rhombohedral RbLaS2 (space group R-3m, no. 166), biaxially strained by +2% in the (0001) plane / PBE / lattice strain Δd/d0 of the (0001) planes -1.454 %
Ga6PN5 (space group P31m), +1% biaxial strain in the (0001) plane / PBEsol / lattice strain Δd/d0 of the (0001) planes -0.477 %